Simulation summary

compound & space group & functional & adsorption energy of O by RPBE [eV] \\
\hline
NiCo(100) slab & Pmma & RPBE & 0.14 \\